First-principles data

At the DFT (r2SCAN) level, monoclinic KNiTiS₃ (P2₁/m) shows a distance to the next valence band of its spin of 0.13 eV.
At the r2SCAN+rVV10 level, SrIn2I8 (C2/m) shows a calculated least direct gap with spin-orbit coupling of 1.89 eV.
At the DFT (r2SCAN) level, rhombohedral Sr₂Cu₁₂Zn₅ (R3̄m) shows an interband ε2 (0.5 eV) of 136, an interband ε2 (0.75 eV) of 76, an interband ε2 (1 eV) of 41, an interband ε2 (1.25 eV) of 29, an interband ε2 (1.5 eV) of 18 and an interband ε2 (2 eV) of 8.1.
At the DFT (r2SCAN) level, CaRh6GeAs3 (P-6m2) shows a plasma frequency of 2.96 eV, a rms Fermi velocity of 3.34 ×10⁵ m/s, a resistivity times mean free path of 20.4 ×10⁻¹⁶ Ω m², a lowest plasma frequency of 2.75 eV, a highest plasma frequency of 3.06 eV and a resistivity times mean free path along best axis of 19.3 ×10⁻¹⁶ Ω m².